First-principles data

| formula | case | method | remark | result |
|---|---|---|---|---|
| amorphous SiO2 with 4.1 OH per nm² | tricarbonyl(trimethylenemethane)ruthenium adsorbed on a full inhibitor layer of benzotriazole (bound by benzotriazole + OH* → C6H4N3* + H2O; 2.1 per nm²), less one molecule per cell,, 1.45 nm² cell | transition-state theory on optB88-vdW//r2SCAN+rVV10 | not checked against measurements; one patch of a glass that a learned potential made; the reference layer relaxed to a lower form; the slab has a lower form; with estimated vibrations | Arrhenius activation energy of molecular desorption (250 °C) 0.83 eV; log10 of the rate constant of molecular desorption in s⁻¹ (150 °C) 7.6; log10 of the rate constant of molecular desorption in s⁻¹ (250 °C) 9.5; log10 of the rate constant of molecular desorption in s⁻¹ (350 °C) 10.8 |
| fluorine-functionalized amorphous Al$_2$O$_3$ at a coverage of 7.2 F/nm² | (dimethylamino)trimethylsilane adsorbed, 1.11 nm² supercell | transition-state theory on optB88-vdW//r2SCAN+rVV10 | not checked against measurements; one patch of a glass that a learned potential made; the slab has a lower form | Arrhenius activation energy of molecular desorption (250 °C) 1.87 eV; log10 of the rate constant of molecular desorption in s⁻¹ (150 °C) -2.5; log10 of the rate constant of molecular desorption in s⁻¹ (250 °C) 1.8; log10 of the rate constant of molecular desorption in s⁻¹ (350 °C) 4.7; log10 of the rate constant of molecular desorption in s⁻¹ (450 °C) 6.7 |
| bare Ru(0001) slab | tetrakis(dimethylamido)hafnium adsorbed on a full inhibitor layer of thiophene (bound by thiophene → C4H4S*; 2.5 per nm²), less one molecule per cell,, 1.57 nm² supercell | transition-state theory on optB88-vdW//r2SCAN+rVV10 | not checked against measurements; with estimated vibrations | Arrhenius activation energy of molecular desorption (250 °C) 1.44 eV; log10 of the rate constant of molecular desorption in s⁻¹ (150 °C) 6.4; log10 of the rate constant of molecular desorption in s⁻¹ (250 °C) 9.7; log10 of the rate constant of molecular desorption in s⁻¹ (350 °C) 11.9 |
| bare (100) face of TiN | bis(ethylcyclopentadienyl)ruthenium adsorbed on a full inhibitor layer of trichloro(propyl)silane (bound by Si(nPr)Cl3 → SiC3H7Cl2* + Cl*; 1.7 per nm²), less one molecule per cell,, 1.78 nm² supercell | transition-state theory on optB88-vdW//r2SCAN+rVV10 | not checked against measurements; with estimated vibrations | Arrhenius activation energy of molecular desorption (250 °C) 1.67 eV; log10 of the rate constant of molecular desorption in s⁻¹ (150 °C) -1.6; log10 of the rate constant of molecular desorption in s⁻¹ (250 °C) 2.2; log10 of the rate constant of molecular desorption in s⁻¹ (350 °C) 4.7 |